Al4CoSi [I4/mcm], spin-orbit: if heavy
functional: r2SCAN with the coupling to phonons
Sommerfeld coefficient γ in r2SCAN, with any correction for spin-orbit coupling: 8.34 mJ/(mol K²)

Al2Ir4CoMn [P4/mmm]
functional: DFT-r2SCAN
shear modulus: 124 GPa
Young's modulus: 319 GPa

NiWLi2Cs4As4 [I222]
functional: r2SCAN+rVV10
bulk modulus: 25 GPa

Be2Nb2ZrGe2 [Immm]
functional: DFT-PBEsol
volume: 15 Å³ per atom